Computed values

compound	space group	case	theory	remark	substitution energy [eV]
layered perovskite Sr2TiO4	-	tantalum-for-titanium substitution (Ta_Ti), 1 in 9	DFT (PBEsol)	-	0.78
Sc2GaAlN4	Pm	Zn substituting for Ga, 1 in 4	MACE-MPA-0+D3(BJ) (machine-learned potential)	-	1.60
orthorhombic RaBiO2I	Cmcm	tellurium-for-iodine substitution (Te_I), 1 in 8	SOGGA	doubtful: it includes the strain energy of another functional's geometry	2.57
trigonal Na2SnF6	P-31m	chlorine-for-fluorine substitution (Cl_F), 1 in 36	DFT-LDA	doubtful: it includes the strain energy of another functional's geometry	2.42
trigonal TiRhZn	P-3m1	hafnium-for-titanium substitution (Hf_Ti), 1 in 12	DFT (PBEsol)	-	0.07
rhombohedral Ga5N2As2Sb	R3m	tin-for-arsenic substitution (Sn_As) (site 1 of 2), 1 in 8	DFT (PBEsol)	-	1.29
beta-Ge3N4	P63/m	gold-for-germanium substitution (Au_Ge), 1 in 18	MACE-MPA-0 (machine-learned potential)	-	5.84
Hf2Zr2VN5	R-3m	O substituting for N (next to 3 Hf and 3 Zr), 1 in 20	DFT (PBEsol)	doubtful: the cells may differ in a second way, such as a distortion that only some of them made, so their differences needn't come from the stated change	-1.41
tetragonal MgC2	P42/mnm	gold-for-magnesium substitution (Au_Mg), 1 in 16	DFT-LDA	doubtful: it includes the strain energy of another functional's geometry	3.54
orthorhombic YCo2In	Pmma	silver-for-indium substitution (Ag_In), 1 in 8	vdW-DF2	doubtful: it includes the strain energy of another functional's geometry	-0.12
Rh5GaS8	F222	N substituting for S (next to 1 Ga and 3 Rh), 1 in 16	rMS-RPBEl	doubtful: it includes the strain energy of another functional's geometry	2.47
orthorhombic Y2Au	Pnma	palladium-for-gold substitution (Pd_Au), 1 in 8	SevenNet-l3i5 (machine-learned potential)	-	0.06
SrAg2GaSn	I4mm	In substituting for Ag, 1 in 10	DFT (r2SCAN)	-	-0.36
hexagonal Pt3B	P6322	selenium-for-boron substitution (Se_B), 1 in 6	hybrid DFT (HSE06)	doubtful: it includes the strain energy of another functional's geometry	2.35
tetragonal Y4SiAs2Se	I-4m2	phosphorus-for-arsenic substitution (P_As) (site 2 of 2), 1 in 8	PET-MAD-S 1.6 (machine-learned potential)	-	-0.11
rhombohedral HfGe4SiN8	R3m	phosphorus-for-nitrogen substitution (P_N) (next to 1 Si), 1 in 32	r²SCAN+D3(BJ)-ATM	-	3.66
trigonal ZrSn2Se6	P-3m1	phosphorus-for-selenium substitution (P_Se) (site 3 of 3), 1 in 24	rVV10	-	1.62
rhombohedral Ti6CSb	R-3	bismuth-for-antimony substitution (Bi_Sb), 1 in 4	SevenNet-0 (machine-learned potential)	-	1.00
1T-SiTe2	-	rhenium-for-silicon substitution (Re_Si), 1 in 9	r²SCAN+rVV10	-	0.04
Ba3FeN3	P63/m	C substituting for N, 1 in 12	MACE-MPA-0 (machine-learned potential)	-	2.14
rhombohedral Sc3C2	R-3c	titanium-for-scandium substitution (Ti_Sc), 1 in 18	DFT (r2SCAN)	-	-0.02
TiRuRhAl	F-43m	Ga substituting for Al, 1 in 8	hybrid DFT (HSE06)	-	0.61
Cu3PS4	Pmn21	Te substituting for Cu (site 1 of 2), 1 in 12	PBEsol+D3(BJ)	doubtful: it includes the strain energy of another functional's geometry	2.90
orthorhombic AuAl	Cmcm	gallium-for-aluminum substitution (Ga_Al), 1 in 12	vdW-DF-C09	doubtful: it includes the strain energy of another functional's geometry	0.45